First-principles data

| Compound | System | Functional | Remark | Result |
|---|---|---|---|---|
| wurtzite GaN containing 4.17 at.% scandium relative to total cations | stress-free, one Ga46Sc2N48 SQS, homogeneous ferroelectric reversal along the path through the layered-hexagonal nonpolar reference | HSE06 on r²SCAN+rVV10 geometries | not checked against measurements | switching barrier Eb 452.2 meV per formula unit |
| wurtzite AlN containing 8.33 at.% scandium relative to total cations | (0001) film, -1% biaxial strain, one Al44Sc4N48 SQS, lowest-barrier unconstrained switching path found, 48 f.u. | HSE06 on r²SCAN+rVV10 geometries | not checked against measurements | switching barrier Eb 82.6 meV per formula unit |
| wz-AlN with Ge and compensating vacancies on 12.5% and 4.17% of the cation lattice sites, respectively | stress-free, one Al40Ge6N48 SQS, homogeneous ferroelectric reversal along the path through the layered-hexagonal nonpolar reference | DFT-LDA | not checked against measurements | switching barrier Eb 191.6 meV per formula unit; energy difference between the reversed and initial states at fixed dopant positions 9.0 meV per formula unit; Ps along c (ΔP/2) 135.9 μC/cm2 |
| polar orthorhombic (Pca21) HfO2 with Ti on 9.38% of the cation sites | fully relaxed, one Hf29Ti3O64 SQS, uniform switching through the tetragonal P4_2/nmc structure | DFT (r2SCAN) | not checked against measurements; the tetragonal structure is distorted | switching barrier Eb 62.7 meV per formula unit; energy difference between the reversed and initial states at fixed dopant positions 3.9 meV per formula unit; Ps along c (ΔP/2) 49.4 μC/cm2 |
| polar orthorhombic (Pca21) Hf0.5Zr0.5O2 with Ce on 6.25% of the cation sites | (001) film, +1% biaxial strain, one Hf15Zr15Ce2O64 SQS, lowest-barrier unconstrained switching path found, 32 f.u. | DFT (PBEsol) | not checked against measurements | switching barrier Eb 31.9 meV per formula unit |
| polar orthorhombic (Pca21) HfO2 with Al on 6.25% of the cation sites and Ta on 6.25% of the cation sites | stress-free, one quasi-random Hf28Al2Ta2O64 cell, lowest unconstrained path found for polarization reversal in 32 formula units | HSE06 on r²SCAN+rVV10 geometries | not checked against measurements | switching barrier Eb 31.4 meV per formula unit |
| Hf0.5Zr0.5O2 (polar orthorhombic Pca2₁) doped with Mg on 3.12% of the cation sublattice and charge-balanced by vacancies on 1.56% of O sites | uniform switching with polar-spacer interchange, (111) film, ε_biax = +3%, one quasirandom Zr16Hf15MgO63 cell | r²SCAN+rVV10 | not checked against measurements; another path to the same state is lower | switching barrier Eb 51.9 meV per formula unit |
| wurtzite AlN containing 8.33 at.% indium relative to total cations | (0001) film, -1% biaxial strain, one Al44In4N48 SQS, lowest-barrier unconstrained switching path found, 48 f.u. | DFT (PBEsol) | not checked against measurements | switching barrier Eb 95.7 meV per formula unit |
| wurtzite ZnO with Mg on 25% of the cation sites, with the dopants filling adjacent basal planes in turn | stress-free, Zn36Mg12O48 cell, lowest unconstrained path found for polarization reversal in 48 formula units | DFT (PBEsol) | not checked against measurements | switching barrier Eb 55.4 meV per formula unit |
| ZrO2 (polar orthorhombic Pca2₁) doped with Sc on 6.25% of the cation sublattice and charge-balanced by vacancies on 1.56% of O sites | (111) film, -3% biaxial strain, one Zr30Sc2O63 SQS, lowest-barrier unconstrained switching path found, 32 f.u. | DFT-LDA | not checked against measurements; the path passes a structure below both polar states | switching barrier Eb 3.3 meV per formula unit |
| HfO2 (polar orthorhombic Pca2₁) doped with Sc on 6.25% of the cation sublattice and charge-balanced by vacancies on 1.56% of O sites | (001) layer under equibiaxial strain of -3%, one Hf30Sc2O63 special quasi-random cell, domain-wall-free switching through Pbcm with oxygen displaced across the cation layers | DFT (PBEsol) | not checked against measurements | switching barrier Eb 121.6 meV per formula unit; energy difference between the reversed and initial states at fixed dopant positions 1.6 meV per formula unit; Ps along c (ΔP/2) 66.2 μC/cm2 |
| polar orthorhombic (Pca21) ZrO2 with Mg on 3.12% of the cation sites and compensating vacancies on 1.56% of the O sites | (111) film at +2% biaxial strain, one quasi-random Zr31MgO63 cell, uniform polarization reversal with the polar and spacer layers swapping roles | DFT (PBEsol) | not checked against measurements | switching barrier Eb 28.7 meV per formula unit; energy difference between the reversed and initial states at fixed dopant positions 13.6 meV per formula unit; Ps along c (ΔP/2) 44.6 μC/cm2 |
| Li and Ga co-doped wurtzite ZnO (4.17% and 4.17% of cation sites, respectively) | stress-free, one Zn44Li2Ga2O48 SQS, homogeneous ferroelectric reversal along the path through the layered-hexagonal nonpolar reference | DFT (PBEsol) | not checked against measurements | switching barrier Eb 109.5 meV per formula unit; energy difference between the reversed and initial states at fixed dopant positions -0.3 meV per formula unit; Ps along c (ΔP/2) 85.7 μC/cm2 |
| polar orthorhombic (Pca21) Hf0.5Zr0.5O2 with Si on 6.25% of the cation sites | (111) film, -1% biaxial strain, one Hf15Zr15Si2O64 SQS, lowest-barrier unconstrained switching path found, 32 f.u. | DFT (PBEsol) | not checked against measurements; the path passes a structure below both polar states | switching barrier Eb 7.6 meV per formula unit |
| polar orthorhombic (Pca21) Hf0.5Zr0.5O2 with Ti on 6.25% of the cation sites | (111) film, -3% biaxial strain, one Hf15Zr15Ti2O64 SQS, lowest-barrier unconstrained switching path found, 32 f.u. | HSE06 on r²SCAN+rVV10 geometries | not checked against measurements; the path passes a structure below both polar states | switching barrier Eb 19.5 meV per formula unit |
| polar orthorhombic (Pca21) Hf0.5Zr0.5O2 with S on 3.12% of the anion sites | zero stress, single Hf16Zr16O62S2 SQS cell, homogeneous polarization switching with polar and spacer layers interchanged | DFT (r2SCAN) | not checked against measurements | switching barrier Eb 69.3 meV per formula unit; energy difference between the reversed and initial states at fixed dopant positions 35.9 meV per formula unit; Ps along c (ΔP/2) 52.7 μC/cm2 |